Calculations on the reaction O-H* + MoCl5 → O-MoCl4* + HCl at a full inhibitor layer of methanethiol (bound by MeSH + OH* → CH3S* + H2O; 4.5 per nm²) on a-Al$_2$O$_3$ with an OH site density of 7.2 sites/nm² (1.11 nm² supercell) with rev-vdW-DF2//r2SCAN+rVV10 (remark: not checked against measurements; one patch of a glass that a learned potential made; the slab has a lower form) yield a transition-state energy (relative to the separated reactants) of 0.67 eV, an activation barrier (from the adsorbed state) of 2.08 eV, a shift of the transition-state energy by the inhibitor (inhibited less uninhibited surface, each at its best site) of 1.68 eV, a reaction energy (from the separated reactants to the adsorbed products) of -0.66 eV and a reaction energy (from the separated reactants to the separated products) of -0.32 eV.
With RPBE, we obtain for a Sc-on-Ti substitution in NTi (remark: not checked against measurements) an isotropic principal value of the elastic dipole (positive if it expands the crystal) of 5.4 eV.
Calculations on an F atom (in C4F4; bonded to C; F-C 1.30 Å) of reacted hexafluorobutadiene (split into C4F4 (on O and Zr) and 2 × F (on Zr)) on bare ($\bar{1}$11) surface of monoclinic ZrO$_2$ (adsorbate coverage of 0.75 per nm²) with r2SCAN+rVV10 (remark: other products may be lower) yield a height above the adsorbate-free surface's top heavy atom of 2.4 Å.
Calculations on an O atom (bonded to 2 In and 2 Ga; 2.71 Å from the defect) at an O vacancy (charge +2; the missing O was bonded to 1 In and 2 Ga; nearest metals In at 2.2 Å, Ga at 2.2 Å, Ga at 2.3 Å, In at 3.4 Å and Zn at 3.4 Å) in amorphous mixed oxide of indium, gallium and zinc in the atomic proportions 2:3:1 with HSE06 on r2SCAN geometries (remark: such values missed their lab check; a learned potential made the glass) yield a quadrupole coupling C_Q of ¹⁷O of 3.98 MHz.
With LC-ωPBE-D3(BJ)/SMD//B3LYP-D4, we obtain for the cleavage of the Si–Sn bond by aqueous HF$_2$⁻ in the SiH$_2$(OH)-SnH$_3$ cluster model of SiGeSn (3 additional explicit water molecules, 1 M etchant, direct pathway without adduct formation) (remark: this method missed its lab check; the change with temperature is unreliable) a log10 of the Eyring rate per bond in s⁻¹ (80 °C, 1 mol/L of etchant) of 2.3.
With PBEsol ΔSCF on r2SCAN geometries, we obtain for the vacancy-H pair ($\mathrm{V_{Ge}}$–$\mathrm{H_{i}}$) in Ge (at the measured lattice, charge -3, atom: Ge with 1 H at 1.54 Å and 3 Ge at 2.43 to 2.44 Å, 1.5 Å from the defect) (remark: such values missed their lab check; one k-point can split like atoms by about 0.3 eV; less sure, as charge may have moved towards the hole) a core-level Ge 2p binding-energy shift (relative to the perfect crystal) of -0.59 eV.
Calculations on the aqueous equilibrium [WO(O2)2(H2O)2] ⇌ [WO(O2)2(OH)(H2O)]⁻ + H⁺ (ligand, in any protonation state: peroxide) with PBE0-D3(BJ)/SMD//B3LYP-D4 with no outer waters and a literature proton hydration energy (remark: the same calculation in ωB97M-V/SMD missed its lab check; the method's mean absolute error on like measurements is 4.1 log units) yield a pKa at 25 °C of -2.7.
Calculations on a Ga atom (bonded to 4 O; 3.98 Å from the defect) at an O vacancy (charge 0; the missing O was bonded to 1 In, 1 Ga and 2 Zn; nearest metals In at 1.7 Å, Ga at 1.7 Å, Zn at 2.4 Å, Zn at 2.8 Å and In at 3.6 Å) in InGaZnO$_4$ in the amorphous phase with HSE06 on r2SCAN geometries (remark: such values missed their lab check; a learned potential made the glass) yield a quadrupole coupling C_Q of ⁷¹Ga of 15.6 MHz.
With r2SCAN+rVV10, we obtain for one Cl2 molecule in H-free amorphous silicon oxycarbide with 9 at.% C (Si$_{42}$C$_{10}$O$_{64}$ model) (min.-energy site, 1 cell, d(center–nearest atom) = 3.19 Å in pristine glass, min. contact d(Cl···O) = 3.22 Å) (remark: not checked against measurements; the glass is a bond-switching model; for the intact gas, which may also react with the glass) a solution energy (from the free gas, negative if bound) of -0.57 eV and a zero-point correction to the solution energy of 0.01 eV.
With r²SCAN, we obtain for a free-standing 0.25 nm thick (110) film of Cu [Fm-3m] (2 atomic layers, 300 K, current along [001]) (remark: not checked against measurements) a ballistic conductance per width (Fermi level shifted by -0.2 eV) of 4.03 G₀/nm, a ballistic conductance per width (Fermi level shifted by -0.1 eV) of 4.25 G₀/nm, a ballistic conductance per width (Fermi level shifted by +0.1 eV) of 4.58 G₀/nm and a ballistic conductance per width (Fermi level shifted by +0.2 eV) of 4.73 G₀/nm.
Calculations on a Cd-on-Al substitution in AlN (total magnetic moment 2 μB for q = +1 and 1 μB for q = 0) with HISS (remark: such values missed their lab check) yield a vertical emission energy if radiative (electron capture at charge +1) of 5.24 eV, a vertical photoionization energy (electron release from charge 0) of 6.55 eV, a vertical emission energy if radiative (hole capture at charge 0) of 0.06 eV and a vertical photoionization energy (hole release from charge +1) of 1.38 eV.
With RPBE//rev-vdW-DF2, we obtain for Ti(C$_2$H$_4$)Cl$_3$/γ-TiAl(110) (Al-terminated) (remark: the same calculation in rev-vdW-DF2 missed its lab check) a formation energy (against Ti(s), CH4(g), HCl(g) and H2(g)) of -2.25 eV.
Calculations on an Al atom (in C4H10AlO; bonded to O and C, and to O of the surface) of reacted AlMe2(OiPr) (split into C4H10AlO (on O) and CH3 (on Si)) on SiO$_2$ (amorphous, 4.1 surface OH per nm²) (adsorbate coverage of 0.69 per nm²) with r2SCAN+rVV10 (remark: one small patch, and a learned potential made the glass; the surface is metastable, as it has a lower form; other products may be lower) yield a bond length Al-O of 1.71 Å, a bond length Al-C of 1.93 Å, a bond length Al-O (to the surface) of 1.70 Å and a height above the adsorbate-free surface's top heavy atom of 0.5 Å.
With r2SCAN ΔSCF, we obtain for the Sn-vacancy pair ($\mathrm{Sn_{Ga}}$–$\mathrm{V_{N}}$) in GaN (charge +2, atom: Ga with 3 N at 1.89 to 1.90 Å, 2.1 Å from the defect) (remark: such values missed their lab check, which had only other elements) a core-level Ga 2p binding-energy shift (relative to the perfect crystal) of 1.26 eV, an initial-state part of the Ga 2p shift (relative to the perfect crystal) of 1.55 eV and a final-state (screening) part of the Ga 2p shift (relative to the perfect crystal) of -0.29 eV.
With rev-vdW-DF2, we obtain for the reaction of adsorbed SiN(CH$_3$)$_2$ with adsorbed H to form adsorbed HN(CH$_3$)$_2$ and adsorbed Si on Ni-terminated δ-Ni$_2$Si(100) (unit cell with b < a < c) (remark: this method missed its lab check) an activation barrier from the separately adsorbed reactants of 1.56 eV.
Calculations on SiI4 adsorbed on Si(111), with one H on each top Si atom (coverage 0.87 per nm², intact) with r2SCAN+rVV10 (remark: not checked against measurements) yield an adsorption energy (negative if bound) of -0.41 eV.